Calculated properties

Task: estimate the LDA result for a neutral iodine monovacancy (4-fold site) in O2I (P2_1/c) (24-atom host supercell, O-rich regime) (remark: doubtful: it includes the strain energy of another functional's geometry).
Answer: formation energy 2.49 eV

Q: What does PET-OMAD-S (machine-learned potential) give for a neutral H interstitial in Mg3Pb4Se7 (C2/m) (42-atom cell, from the pure elements)?
A: The formation energy is 1.24 eV.

Task: estimate the r²SCAN result for a neutral bismuth monovacancy (8-fold site) in HfZr2Ni4Bi4 (Fmm2) (33-atom supercell, referenced to the pure elements).
Answer: formation energy 4.63 eV

Q: What does MACE-MPA-0 (machine-learned potential) give for neutral antisite rhodium on the cobalt sublattice (next to 11 Co and 1 Rh) in RhCo8 (I4/mmm) (27-atom host supercell, Rh-rich regime)?
A: The formation energy is 0.28 eV.

Q: What does PBEsol give for neutral antisite iron on the nickel sublattice (next to 4 Fe, 4 Ni and 4 Pt) in Fe3Pt2Ni3 (Pmmm) (32-atom supercell, referenced to the pure elements)?
A: The formation energy is 0.10 eV.

Q: What does r²SCAN give for a neutral aluminum monovacancy (site 3 of 4) in In2Al4AsSb5 (P1) (24-atom supercell, referenced to the pure elements) (remark: doubtful)?
A: The formation energy is 2.71 eV.

Q: What does PBEsol give for a neutral Zn vacancy in BaPtZn (P63/mmc) (24-atom cell, from the pure elements)?
A: The formation energy is 1.10 eV.

Task: estimate the r2SCAN+SOC result for a neutral Ge vacancy (site 11 of 12) in SnGe12Si3 (P3m1) (64-atom cell, from the pure elements) (remark: doubtful: it includes the strain energy of another functional's geometry).
Answer: formation energy 2.65 eV

Task: estimate the HSE06 result for a neutral mercury monovacancy (site 3 of 3) in ordered Hg0.75Zn0.25Se0.5Te0.5 (R3m) (32-atom supercell, referenced to the pure elements) (remark: doubtful: it includes the strain energy of another functional's geometry).
Answer: formation energy 1.82 eV

Q: What does r2SCAN+SOC give for a neutral lead monovacancy (site 5 of 7) in Pb7SSe5Te (Cm) (42-atom supercell, referenced to the pure elements) (remark: doubtful: it includes the strain energy of another functional's geometry)?
A: The formation energy is 2.06 eV.

Task: estimate the LDA result for a neutral O interstitial in ScCuZrSe4 (Imma) (28-atom cell, from the pure elements) (remark: doubtful: it includes the strain energy of another functional's geometry).
Answer: formation energy -1.84 eV

Q: What does r²SCAN give for neutral antisite antimony on the copper sublattice in Cu4SnSb (F-43m) (24-atom supercell, referenced to the pure elements)?
A: The formation energy is 1.33 eV.

Task: estimate the PET-OMat-S (machine-learned potential) result for neutral antisite magnesium on the aluminum sublattice in MgY3Pd2CuAl2 (Amm2) (36-atom supercell, referenced to the pure elements).
Answer: formation energy 0.61 eV

Task: estimate the r²SCAN result for a neutral Si-on-Ni antisite in Sr2NiSi3 (Pmm2) (24-atom cell, from the pure elements).
Answer: formation energy 0.54 eV

Task: estimate the PBEsol result for a neutral sulfur monovacancy in Cu3NbS3Se (R3m) (32-atom supercell, referenced to the pure elements).
Answer: formation energy 4.03 eV

Task: estimate the HSE06 result for a neutral sulfur monovacancy in ordered PbS0.25Se0.75 (Imm2) (32-atom supercell, referenced to the pure elements) (remark: doubtful: it includes the strain energy of another functional's geometry).
Answer: formation energy 2.34 eV